Compound  Space group  Case  Method  Remark  Energy of formation [eV]
NbMo3Se6Te2  P3m1, #156  neutral point defect Se_i, 36-atom simulation cell, with respect to the elemental phases  DFT (LDA)  doubtful: it includes the strain energy of another functional's geometry  0.58
Ga5AlN6  C222, #21  neutral point defect N_i, 24-atom simulation cell, with respect to the elemental phases  hybrid DFT (HSE06)  doubtful: it includes the strain energy of another functional's geometry  5.00
Ba2CuF6  Cmce, #64  neutral point defect Vac_F (3-fold site), 36-atom simulation cell, with respect to the elemental phases  r²SCAN+rVV10  doubtful: it includes the strain energy of another functional's geometry  4.21
ScFeZn4  F-43m, #216  neutral point defect Vac_Sc, 24-atom simulation cell, with respect to the elemental phases  DFT (r2SCAN)  -  2.08
In8P7As  Pmmm, #47  neutral point defect Vac_P (site 3 of 4), 32-atom simulation cell, with respect to the elemental phases  SevenNet-0 (machine-learned potential)  -  0.73
MgHf4InN2  P-6m2, #187  neutral point defect Vac_N, 32-atom simulation cell, with respect to the elemental phases  r²SCAN+rVV10  doubtful: it includes the strain energy of another functional's geometry  4.74
Hf4Ru7Si6  Im-3m, #229  neutral point defect Vac_Hf, 34-atom simulation cell, with respect to the elemental phases  PET-MAD-S 1.6 (machine-learned potential)  -  4.82
CdZn7S6Te2  P3m1, #156  neutral point defect Zn_i, 48-atom simulation cell, with respect to the elemental phases  hybrid DFT (HSE06)  -  2.53
Co3Al3Si  R-3m, #166  neutral point defect Vac_Si, 28-atom simulation cell, with respect to the elemental phases  DFT (r2SCAN)  -  2.89
K2PbHfSe4  P2/m  neutral Se interstitial, 32-atom cell, from the pure elements  DFT (r2SCAN)  -  0.77
Cd6SSe2Te3  Cm, #8  neutral point defect Vac_Se (site 2 of 2), 36-atom simulation cell, with respect to the elemental phases  DFT-PBEsol  -  2.51
PdAg2F6  P-31m, #162  neutral point defect Pd_Ag, 27-atom simulation cell, with respect to the elemental phases  DFT (LDA)  doubtful: it includes the strain energy of another functional's geometry  1.25